Calculated properties

[DFT-r2SCAN] Heusler TiFe₂Al, (110) surface, film thickness 6.1 Å (remark: doubtful: the cells may be in different spin or electronic states, so their differences needn't come from the stated change): DOS within ~0.2 eV of EF = 0.803 states/eV per atom, spin polarization near EF = -38.99 %